Task: estimate the DFT-PBEsol result for MgZn₃C₄N₈ [C2].
Answer: mixing enthalpy with respect to I4̄2d ZnCN₂ and I4̄2d MgCN₂ 1.208 meV atom⁻¹

Q: What does DFT-HSE06 give for Mg₃ZnC₄N₈ [C2]?
A: The mixing enthalpy with respect to I4̄2d ZnCN₂ and I4̄2d MgCN₂ is 0.464 meV atom⁻¹.